Calculated properties

Na4 Pu3 S8 Zr1 (space group R$\bar{3}$m, #166) / r2SCAN / site moments (Pu): 4.85 μB / site moments (Zr): 0.21 μB